Q: What does r2SCAN+rVV10 give for a-Al0.92Si0.08O1.54 (remark: a learned potential made the glass)?
A: The specific mass is 3.19 g/cm^3.